Calculated properties

With r2SCAN+rVV10 on rescaled PBEsol geometries, we obtain for the {100}-microfaceted close-packed step (A step) on the (111) surface of CoSi2 (CaF2-type, no reconstruction, vicinal (335) with 11.9 Å wide terraces ending in a complete Si-Co-Si trilayer, step one trilayer high, lowest-energy edge (PBEsol, mid-range μ), minimum edge CN = 5 on Si, +1 Si per period vs. bulk plus terraces) (remark: this method missed its lab check) a step formation energy per period (chemical potentials midway between the pure elements' limits) of 841 meV, a step formation energy per length (chemical potentials midway between the pure elements' limits) of 224.1 meV/Å, a step formation energy per period (Co-rich, at pure Co's chemical potential) of 1165 meV and a step formation energy per period (Si-rich, at pure Si's chemical potential) of 517 meV.
With RPBE on rescaled PBEsol geometries, we obtain for the loosely packed step along the [11-2] direction on the (111) facet of ScAl3 (L12 structure, unreconstructed, one layer high, from the vicinal (243) surface with terraces 8.6 Å wide, second lowest-energy edge termination in PBEsol at midway chemical potentials, whose least coordinated atom is Al with 6 neighbours, with 0.33 fewer Sc atoms per period than the crystal and its terraces would have) (remark: the same calculation in r2SCAN+rVV10 missed its lab check) a step formation energy per period (chemical potentials midway between the pure elements' limits) of 1418 meV, a step formation energy per length (chemical potentials midway between the pure elements' limits) of 140.0 meV/Å, a step formation energy per period (Al-rich, at pure Al's chemical potential) of 1129 meV and a step formation energy per period (Sc-rich, at pure Sc's chemical potential) of 1708 meV.